Simulation summary

compound & space group & system & functional & result \\
\hline
RbGd(SO4)2·H2O & P21/c & - & r2SCAN shifted to the HSE06 gap & direct absorption edge (α = 1 μm⁻¹) 7.42 eV; calculated onset–gap separation (E$_{onset}$ − E$_{gap}$) 0.02 eV; direct absorption edge (α = 10 μm⁻¹) 9.76 eV; coefficient of direct absorption for 589 nm light 0.00 per μm; ideal PCE at 0.5 μm absorber thickness (direct transitions only) 0.0 % \\
Ti2NiIr & Fm-3m & 193Ir Mössbauer spectrum & DFT (r2SCAN) & δ(Ir) relative to metallic Ir 2.61 mm/s; quadrupole splitting (QS) at the Ir site 0.00 mm/s \\
tetragonal ordered Rb$_{1.5}$K$_{0.5}$Te & P-4m2 & - & r2SCAN+rVV10 & basal-plane hole effective mass 14 m_0; hole mass parallel to the c-axis 7.0 m_0 \\
Sr2RhCu & R3m & - & r2SCAN+rVV10 & ρλ along the worst axis 41.6 ×10⁻¹⁶ Ω m² \\